First-principles data

At the RPBE at r²SCAN's lattice level, interstitial N next to interstitial O in diamond cubic Si [Fd-3m] (charge -1, Cs symmetry) shows an O–Si separation averaged over 2 neighbours of the defect's oxygen atom (64-site supercell, single-k-point sampling) of 1.664 Å and a N–Si separation averaged over 3 neighbours of the defect's nitrogen atom (64-site supercell, single-k-point sampling) of 1.750 Å.